Simulation summary

With r2SCAN on HSE06 geometries, we obtain for a Cu interstitial defect (Cuᵢ) in alpha-quartz O₂Si (P3₂21, no. 154) (charge 0, spin 1/2, about C2 symmetry, nucleus: Cu with 2 O at 2.15 to 2.16 Å and 1 Si at 2.33 Å, part of the defect and with the most spin) (remark: this charge is never the stable one) a Voronoi spin population of the atom of 0.354 electrons.
Calculations on the reaction 1/2 H2(g) → H(surface) on initially bare Ir(100), after adsorbing 13.6 H per nm² (1.18 nm² cell) with r2SCAN+rVV10 (remark: this method missed its lab check) yield a mean reaction energy between zero coverage and this coverage of -0.82 eV and a mean reaction energy between 10.2 nm⁻² and this coverage of -0.84 eV.
With r2SCAN+rVV10//rev-vdW-DF2, we obtain for an adlayer of CH3CH(CH3)O on Si/Ti-terminated Ti5Si3(0001) (1.44 nm² cell) (remark: not checked against measurements; run without spin, with rev-vdW-DF2's change with spin added; the program warned about an electronic state) an E_f/adsorbate (mean) at 5.6 per nm², gas references CH₄, H₂O and H₂ of 0.66 eV.
With HSE06 ΔSCF on r2SCAN geometries, we obtain for a metal with a share of the trapped electrons at interstitial H (charge -1; with two electrons trapped on metals) in a-InGaZnO₄ model prepared by cooling at 3 K/ps (remark: not checked against measurements; a learned potential made the glass; some sites may ionize in a larger cell; some sites aren't minima in HSE06; most sites include a lasting rearrangement of the glass; most sites are probably less stable than at charge +1) a 1σ spread of the In 3d core-level binding-energy shift over 28 sites where that atom is In of 0.37 eV.